prereaction complex for gas-phase formation of W(NH2)2Cl4 and HCl from W(NH2)Cl5 and NH3 by protonolysis, total electron spin 0 by r2SCAN-D4//ωB97X-D3(BJ) (remark: not checked against measurements) → enthalpy at 298 K with respect to the infinitely separated reactants -43.3 kJ mol⁻¹
reactant adduct in the vapor-phase ligand-exchange step WH(O)2Cl + BH3 → WH2(O)2 + BH2Cl, total electron spin 0 by PBE0-D3(BJ)//ωB97X-D3(BJ) (remark: not checked against measurements) → enthalpy at 298 K with respect to the infinitely separated reactants -150.7 kJ mol⁻¹
the reactant complex of the gas-phase protolysis ScBr3 + CH3CH(CH3)OH → Sc(CH3CH(CH3)O)Br2 + HBr, singlet by PW6B95-D3(BJ)//ωB97X-D3(BJ) (remark: not checked against measurements) → enthalpy at 298 K with respect to the infinitely separated reactants -150.5 kJ mol⁻¹
prereaction complex for gas-phase formation of WO(NH2)3Cl and HCl from WO(NH2)2Cl2 and NH3 by protonolysis, total electron spin 0 by r2SCAN-D4//ωB97X-D3(BJ) (remark: not checked against measurements) → enthalpy at 298 K with respect to the infinitely separated reactants -70.5 kJ mol⁻¹
complex of ScBr2Cl with TiBrCl3 formed when ScBr3 and TiCl4 exchange ligands in the gas phase, total electron spin 0 by ωB97M-V//ωB97X-D3(BJ) (remark: not checked against measurements) → enthalpy at 298 K with respect to the infinitely separated reactants -75.2 kJ mol⁻¹
intermediate of the gas-phase silylation Rh(hfac)(CO)2 + SiH2Cl2 → Rh(SiHCl2)(CO)2 + Hhfac, singlet, whose only reacting bonds are the old Rh-O and the new Rh-Si; Hhfac: hexafluoroacetylacetone (enol), hfac: hexafluoroacetylacetonate by ωB97M-V//ωB97X-D3(BJ) (remark: not checked against measurements) → enthalpy at 298 K with respect to the infinitely separated reactants -14.0 kJ mol⁻¹
intermediate of the gas-phase ligand exchange Rh(Me-amd)(CO)2 + SiH3N(CH3)2 → Rh(N(CH3)2)(CO)2 + SiH3N(C(CH3)(NCH3))(CH3), singlet, with both the old and the new bonds; Me-amd: N,N'-dimethylacetamidinate by ωB97M-V//ωB97X-D3(BJ) (remark: not checked against measurements) → enthalpy at 298 K with respect to the infinitely separated reactants -13.3 kJ mol⁻¹
intermediate of the gas-phase ligand exchange NiCp(NO) + AlH3 → NiH(NO) + AlH2Cp, spin multiplicity 1, containing both the breaking and the forming bonds by PBE0-D3(BJ)//ωB97X-D3(BJ) (remark: not checked against measurements; spin-contaminated) → enthalpy at 298 K with respect to the infinitely separated reactants -50.7 kJ mol⁻¹